Simulation summary

Task: estimate the PBEsol result for ordered Sr$_{0.5}$Ca$_{1.5}$Ga (P4mm, #99) (remark: without LO-TO splitting).
Answer: top optical phonon 182 cm-1